We ran HSE06 (VASP, on relaxed structures) on the germanium diffusion step along O-Si⁴⁺-O (around 32, 120° and 133° Si-O-Si angles) in model E of the +1.5%-strained amorphous SiO<sub>2</sub> network and found that its ΔE of the hop is 0.335 eV and its migration energy barrier is 2.11 eV.

When O hopping along Si³⁺-CH2(for O)-Ge(for Si⁴⁺) at a Si(001)/SiO2 interface, model A (across 12: Si-O-Si 140°) is calculated with PET-MAD (a learned potential), the ΔE of the hop is 0.995 eV and the migration energy barrier is 3.41 eV.